Simulation summary

## double perovskite YBa2SbO6
PBEsol, on the structure from HSE06, of the electrons alone, at long wavelengths results
n (PBEsol): 2.078
birefringence at the GGA-PBEsol level: 0.000